First-principles data

Within r2SCAN+rVV10, monoclinic Sb2AsSe(001) surface in Cm, #8 (Se termination above Sb and, on the other side, As termination above Sb) is found to have an average surface energy of the two slab faces of 0.14 J m-2 and a tensile surface stress averaged over both faces and all in-plane directions of 0.3 N/m.
Within r2SCAN, the (001) surface of Ba2CaUO6 in P21/c (ending in O over 2 Ba and, on the other side, ending in 2 O over CaU) is found to have an average surface energy of the two slab faces of 0.92 J m-2, an occupied surface-state level above the bulk VBM of 0.46 eV, an unoccupied surface-state position below the conduction band edge of 0.23 eV and a tensile surface stress averaged over both faces and all in-plane directions of 1.1 N/m.